cesium hexafluoroplatinate(IV) (space group P-3m1), (11-20) facet, 9.3 Å slab by HSEsol => EA 3.2 eV
nickel tantalate (space group P4<sub>2</sub>/mnm), (100) facet, 9.5 Å slab by HSE12s => EA 4.7 eV
PbSnS2 (space group P-3m1), (10-10) surface, 8.3 Å film by DFT (r2SCAN) => EA 3.9 eV
Cd<sub>3</sub>Se<sub>2</sub>Te (space group Imm2), (010) facet, 13.2 Å slab by r²SCAN+SOC => EA 4.2 eV
rubidium scandium sulfide (RbScS<sub>2</sub>), film with its surfaces parallel to the (11-20) planes, thickness ~10 Å, Na replacing the outermost Rb atoms by HISS => EA 2.7 eV
sodium peroxide (space group P6<sub>3</sub>/mmc), (11-20) facet, 9.2 Å slab by DFT-PBEsol => EA 1.6 eV
lithium cadmium iodide (LiCdI<sub>3</sub>) (space group C2/m), free-standing 2D crystal, layer number N = 1 by rev-vdW-DF2 => EA 3.8 eV
InAl<sub>4</sub>AsSb<sub>4</sub> (space group R3m), (11-20) facet, 4.3 Å slab by MS1 => EA 3.6 eV